Al6CoLa (P4/mmm) was studied in DFT (r2SCAN), where its nearest-neighbour Co–Al distance equals 2.47 angstrom, its distance between nearest aluminum atoms equals 2.51 angstrom and its nearest-neighbour La–Al distance equals 3.23 angstrom.

Within DFT (r2SCAN), CsNbO9S2 (Pnma) is found to have a nearest-neighbour S–O distance of 1.43 angstrom, a nearest-neighbour Nb–O distance of 1.70 angstrom and a nearest-neighbour Cs–O distance of 2.95 angstrom.